Simulation summary

| Compound | System | Theory | Remark | Quadrupole coupling C_Q of ¹⁷O [MHz] |
|---|---|---|---|---|
| amorphous InGaZnO4 with a low mass density of 5.24 g cm⁻³ | O atom (bonded to 1 In, 1 Ga and 1 Zn; 2.56 Å from the defect) at an O vacancy holding one H (charge -1; as H on metal; the missing O was bonded to 1 In, 2 Ga and 1 Zn; nearest metals Zn at 1.6 Å, In at 2.0 Å, Ga at 2.3 Å, In at 3.2 Å and Ga at 3.4 Å) | LAK on r²SCAN geometries | such values missed their lab check; a learned potential made the glass; it may ionize in a larger cell; metals trap two of the electrons, and in HSE06 such forms are almost never as stable as charge +1; the sign means little, as η is near 1 | -4.58 |